First-principles data

With r²SCAN, we obtain for HfTiAu₆ (Pmm2) a Curie temperature (Tc) of 32 K, a molecular-field ordering temperature of 46 K, an asymptotic Curie temperature of 46 K and a bandwidth of the spin-wave dispersion of 140 meV.
Calculations on Rh₂FeIn (P4/mmm) with r²SCAN yield a K/G of 3.11.
Calculations on Zr₃Co₂Zn₉ (Immm) with r2SCAN + spin-orbit coupling yield a magnetocrystalline anisotropy constant of 0.032 MJ/m³ and a magnetic anisotropy ΔE of 0.022 meV per magnetic atom.
With r²SCAN, we obtain for the 197Au Mössbauer resonance in Ti₂AuZn (P4/mmm) a quadrupolar splitting for Au of -2.64 mm/s, a main component Vzz of the EFG tensor at Au of -24.9 ×10²¹ V/m² and an EFG asymmetry parameter η at the Au site of 0.00.
With r²SCAN, we obtain for NaLi2IrCl6 (R3) a main component Vzz of the EFG tensor at Ir of 0.35 ×10²¹ V/m² and an EFG asymmetry parameter η at the Ir site of 0.00.
With r²SCAN, we obtain for GaPO3S (P1) (at 300 K) a four-phonon percentage of the total scattering rate of heat-carrying phonons of 10 and a percentage contribution of tunneling to thermal conductivity of 1.
Calculations on the 197Au Mössbauer resonance in K₂AuTlO (P2₁/m) with r2SCAN+rVV10 yield a quadrupolar splitting for Au of 1.30 mm/s, a main component Vzz of the EFG tensor at Au of 12.2 ×10²¹ V/m² and an EFG asymmetry parameter η at the Au site of 0.08.
With r²SCAN, we obtain for Nb₂RhAu₂ (Immm) a main component Vzz of the EFG tensor at Au of -7.68 ×10²¹ V/m², an EFG asymmetry parameter η at the Au site of 0.51, a magnitude of the Au quadrupole coupling constant of 102 MHz and a position of the highest-frequency peak in the gold NQR spectrum of 52.9 MHz.
With HSE06 + spin-orbit coupling, we obtain for Sn2Sb2Te5 (P-3m1) an intrinsic Seebeck coefficient at 600 K with DOS scattering of 10 μV K⁻¹ and an intrinsic Seebeck coefficient at 900 K with DOS scattering of -7 μV K⁻¹.
Calculations on ZnInGeAs₃ (Cm) with r2SCAN+rVV10 yield a square root of the a-axis mean-square displacement of Zn at 298 K of 0.114 angstrom, a root mean square displacement (RMSD) of Zn along the crystallographic b axis at 298 K of 0.113 angstrom, a square root of the c-axis mean-square displacement (MSD) of Zn at 298 K of 0.114 angstrom, a square root of the a-axis mean-square displacement of In at 298 K of 0.105 angstrom, a root mean square displacement (RMSD) of In along the crystallographic b axis at 298 K of 0.111 angstrom and a square root of the c-axis mean-square displacement (MSD) of In at 298 K of 0.107 angstrom.
Calculations on HfPtAl₂ (Cmcm) with r²SCAN yield a main component Vzz of the EFG tensor at Hf of -17.5 ×10²¹ V/m², an EFG asymmetry parameter η at the Hf site of 0.66, a magnitude of the Hf quadrupole coupling constant of 1422 MHz, a position of the highest-frequency peak in the hafnium NQR spectrum of 291 MHz, a main component Vzz of the EFG tensor at Pt of 18.5 ×10²¹ V/m² and an EFG asymmetry parameter η at the Pt site of 0.08.
Calculations on Fe_Y in cubic pyrochlore yttrium pyrogermanate with r2SCAN with HSE06 band edges yield an ε(+/0) − Ev of 0.92 eV.